AgCuInGaSe4 in I-4, +2% biaxial strain in the (100) plane; PBEsol; energy relative to the unstrained cell 3.331 meV/atom; mean in-plane stress, positive in tension 1.124 GPa
Mg2Cd3ZnS6 in P2/m, monoclinic; SevenNet-0 (machine-learned potential); energy of formation -0.78 eV per atom
Mg2HgZnS4 in P3m1; PBEsol; bulk modulus 62 GPa
TiNi4Zn2Ge in P4/mmm, tetragonal, P4/mmm chemical order, 100% hetero-pairs; PBEsol; computed band gap 0.00 eV